* C on O's site near the interface of amorphous SiO2 on amorphous InGaZnO4, 1.7 Å into the amorphous InGaZnO4 from interface 1: r2SCAN meta-GGA (remark: one site in one model; one charge is only metastable; includes a wider rearrangement of the stack; the same calculation in HSE06 missed its lab check) thermodynamic transition level ε(+1/0) relative to the valence band maximum of amorphous InGaZnO4 2.52 eV
* C substituting for O, with F added, near the a-Al2O3/a-InGaZnO4 interface, 2.8 Å into the a-InGaZnO4 from interface 1: r2SCAN meta-GGA (remark: one site in one model; one charge is only metastable; the glass itself may hold the carrier; includes a wider rearrangement of the stack; an unsure charge correction; the same calculation in HSE06 missed its lab check) thermodynamic transition level ε(+5/+3) relative to the valence band maximum of amorphous InGaZnO4 1.63 eV
* In on Hf's site near the interface of amorphous HfO2 on amorphous InGaZnO4, 2.1 Å into the amorphous HfO2 from interface 1, at a site bonded to 7 O: r2SCAN meta-GGA (remark: one site in one model; involves a charge at which the stack's own anions bond to each other; the same calculation in HSE06 missed its lab check) thermodynamic transition level ε(+1/-1) relative to the valence band maximum of amorphous InGaZnO4 0.74 eV